Computed values

orthorhombic InAl2As3 [Imm2], (010) slab, film 18.7 angstroms in thickness by DFT (PBE) → average nearest-neighbor distance ⟨dNN⟩ 2.498 angstrom, separation of the film's two opposite outermost atomic planes 17.30 angstrom, separation of the closest pair of atoms 2.444 angstrom